vapor-phase conversion of NiCl2 into Ni(NH2)2Cl2 via N2H4 oxidative addition; ωB97X-D3(BJ) (ωB97X-V for some structures) (remark: spin-contaminated); entropy of activation at 298 K and 1 bar from the separated reactants, singlet pathway -154.0 J/(mol K); zero-point contribution to the transition-state enthalpy relative to the separated reactants, singlet path -11.8 kJ mol⁻¹
amorphous Hf2Si2O5N2, reaction Hf-O + NH3 → Hf-NH2 + H-O of one molecule with one Hf-O bond, at one 2.24 Å bond picked for a low transition state, with the attacked Hf bonded to 6 O, and the leaving O to 1 Si and 2 Hf at angles of 98° and 142° to the bond; PBE0-D3(BJ) on r²SCAN+rVV10 geometries (remark: not checked against measurements; a learned potential made the glass; other bonds change too; the search is unsure in glasses with a metal; includes a lasting rearrangement of the glass); encounter complex energy relative to the infinitely separated molecule and glass -0.66 eV
Cl on O's site in amorphous In-Ga oxide (In:Ga = 1:5), mean over sites; HISS (remark: a learned potential made the glass; not checked against measurements; the sites that gave a value needn't be typical); energy change on filling the oxygen vacancy from ½Cl2 (charge +2 before and +1 after, Fermi level at the conduction band edge, negative if favourable) -2.87 eV
interstitial C near the interface of nitrided SiO2 on the polar faces of 4H-SiC, 5.5 Å into the amorphous SiO2 from interface 1, the Si face, (0001), of 4H-SiC against nitrided SiO2, bonded to 1 O + 1 Si at charge +2, bonded to 1 O + 2 Si at charge -1; r2SCAN meta-GGA (remark: one site in one model; a metastable level in HSE06; includes a wider rearrangement of the stack; the same calculation in HSE06 missed its lab check); thermodynamic transition level ε(+2/+1) relative to the 4H-SiC valence band maximum 0.37 eV
Ge4SeS3 in P-1, Zr on Ge's site, an ordered alloy, on the 2i site with 2 S + 1 Se neighbours at a mean 2.48 Å; HSE06 hybrid DFT; free-to-bound emission linewidth at 300 K (electron capture in charge state +2) 0.27 eV
surface reaction Si2H6* → SiH3SiH2* + H* over Mo(110) in the presence of 2.3 adsorbed acac groups per nm², 1.75 nm² cell, acac: acetylacetonate; harmonic transition-state theory on optB88-vdW//rev-vdW-DF2 (remark: the same calculation in rev-vdW-DF2 missed its lab check on clean surfaces' barriers; the layer has a lower arrangement that the search missed; further bonds break past the saddle); log10 γ (reaction probability per gas-phase collision with the surface, no blocking by the layer, 300 °C) 0.0
sapphire (Al2O3), C-on-O substitution paired with a La-on-Al substitution (C_O–La_Al), charge +1, spin 1/2, about C1 symmetry, nucleus: O with 3 Al at 1.82 to 2.14 Å, 2.35 Å from the atom with the most spin; PBEsol on HSE06 geometries (remark: this charge is never the stable one); isotropic ¹⁷O hyperfine constant A_iso -78.8 MHz; electron–nuclear dipolar coupling constant T for ¹⁷O (A∥ = A_iso + 2T) -22.2 MHz; oxygen-17 quadrupole coupling constant (QCC) 2.39 MHz; ∫(ρ↑ − ρ↓) dV over the atom's Voronoi cell 0.141 electrons
hydroxylated (-111) face of monoclinic-phase ZrO2 bearing 4.5 bridging OH groups per square nanometer, surface Zr atom (bonded to 7 O, and to O of the adsorbate; 1.7 Å below the adsorbate-free surface's top heavy atom) beside intact adsorbed Si(nPr)(OMe)3, coverage 0.75 × 10¹⁴ cm⁻²; r²SCAN on r²SCAN+rVV10 geometries (remark: a bond of the surface opens); Q_Bader of Zr (ground state) 2.65 e; net Bader charge of the core-ionized zirconium atom, core-hole charge included 2.69 e